DFT results

When V2InB2 (Cmmm) is calculated with GGA-PBEsol, the density of electronic states g(E) within roughly 0.4 eV on either side of the Fermi level is 0.799 states/eV per atom.
We ran DFT-LDA on InScN₂(0 1 0) (#59) (9.0 Å film) and found that its IP is 4.4 eV.